Computed values

LDA run on rhombohedral Ba4HgPb2 (R-3m) finished: volume = 39.0 Å^3/atom
HSE06 run on tetragonal RbIF (I4/mmm) finished: ΔHf = -1.86 eV/atom
EAM (force field) run on orthorhombic Cu3Ag (Pmm2) finished: lowest ω_opt(Γ) (< 0 if imaginary) = 69.19 cm⁻¹
r2SCAN run on PbHgTe2 (P4/mmm) finished: ΔHf = -0.05 eV/atom
r2SCAN run on rhombohedral Al8PAs5Sb2 (R3m), (11-20) plane strained biaxially by +0.5% (remark: doubtful) finished: electron effective mass = 0.35 m_e
r2SCAN run on tetragonal V6Zn2N (P4/mmm), in the Ni6Zn2N lattice finished: D(E) averaged from about 0.2 eV below to about 0.2 eV above EF = 0.699 states/eV per atom
PBEsol+DMFT run on MnPd5 (Amm2), +1.5% uniaxial strain along [100] finished: calculated energy gap = 0.00 eV
SevenNet-0 (machine-learned potential) run on orthorhombic Ga6S2OSe6 (Imm2) finished: bulk elastic modulus = 25 GPa
r2SCAN run on Ni3Ag2Cu2 (I4mm) finished: ΔHf = 0.16 eV/atom
PBEsol run on tetragonal Rb4HfS4 (I-42m) finished: mh* (harmonic average over directions) = 2.779 m_e
PET-OMat-S (machine-learned potential) run on tetragonal LaNiNb2O7Br (P4/mmm) finished: volume = 15.4 Å^3/atom
PBEsol+DMFT run on cubic MnGa4 (Im-3m), applied [110]–[001] shear of +4.5% (remark: not the ground state) finished: largest local d moment surviving at long times in the paramagnet = 0.675 μB, largest instantaneous d-shell magnetic moment = 2.000 μB, ratio of the quasiparticle effective mass to the band mass = 1.690